r2SCAN gives Sr2Bi2Se5 (P-3m1) a bulk modulus K of 27 GPa.